Calculated properties

ZnCdHg₂S₄ [I4̄2m], electron carriers | r²SCAN + spin-orbit coupling (remark: The undoped crystal's own electrons and holes change the coefficient by 10 μV/K or more up to 10¹⁸ per cm³ at 900 K, and the second set's often at heavier doping and lower temperature too. Those values hang on the gap, and on giving electrons and holes the same relaxation time. r2SCAN usually makes a gap too narrow. HSE06 gives these bands a gap of 1.38 eV) | 900 K Seebeck coefficient when doped to 1e+18 carriers per cubic centimeter: -336 μV K⁻¹ | 900 K Seebeck coefficient when doped to 1e+19 carriers per cubic centimeter: -177 μV K⁻¹ | 900 K Seebeck coefficient when doped to 1e+20 carriers per cubic centimeter: -66 μV K⁻¹
CdHgO₂ [C2/m] | r²SCAN + spin-orbit coupling (remark: The undoped crystal's own electrons and holes change the coefficient by 10 μV/K or more up to 10¹⁸ per cm³ at 900 K, and the second set's often at heavier doping and lower temperature too. Those values hang on the gap, and on giving electrons and holes the same relaxation time. r2SCAN usually makes a gap too narrow. HSE06 gives these bands a gap of 1.97 eV) | σ/τ (undoped, 600 K): 0.00070 ×10¹⁸ per Ω m s | σ/τ (undoped, 900 K): 0.033 ×10¹⁸ per Ω m s
VGdO₄ [I4₁/amd] | PBEsol+U | band center of the strongest IR absorption: 776 cm-1 | highest infrared intensity among the vibrational modes: 2970 km/mol | total infrared absorption intensity: 6001 km/mol | frequency of the highest polar LO mode: 942 cm-1
ScAgO₂ [P6₃/mmc] | r2SCAN meta-GGA | dominant Raman mode frequency: 399 cm-1 | percentage of the total Raman spectral area in the strongest line: 42 | scattering efficiency of the strongest Raman line: 110 ×10⁻⁹ per cm per sr | sum of the scattering efficiencies of all Raman lines: 270 ×10⁻⁹ per cm per sr | average electronic dielectric constant: 5.38
Ga₂InN₃ [Cmc2₁], temperature: 300 K | r2SCAN meta-GGA | κ_L ∥ a (within one 100 nm grain): 18 W/m-K | lattice thermal conductivity along the b axis within a single 100 nm grain: 20 W/m-K | intragrain lattice thermal conductivity along c for a grain size of 100 nm: 24 W/m-K
Y2PdPt3Al2 [P3m1] | PBEsol + spin-orbit coupling | plasma energy ħω_p: 4.3 eV | rms Fermi velocity √⟨v_F²⟩: 0.49 ×10⁶ m/s | N_↑(E_F) + N_↓(E_F): 0.53 per eV per atom | electron–phonon coupling constant λ: 0.35 | transport electron-phonon coupling constant: 0.38 | phonon energy at which the cumulative transport electron-phonon coupling reaches half its total: 14 meV
rock salt HoSe [Fm3̄m] | r2SCAN meta-GGA | Ho RMS displacement per axis at 298 K: 0.099 angstrom | Se RMS displacement per axis at 298 K: 0.085 angstrom
Hf5GaSb3 [P63/mcm] | r2SCAN meta-GGA | pressure coefficient of the highest-frequency mode: 2.6 cm-1/GPa | mode Grüneisen parameter of the highest-frequency phonon: 1.40 | smallest Gruneisen parameter of phonon modes at 50 cm-1 and above: 1.1 | modulus of volume elasticity: 128 GPa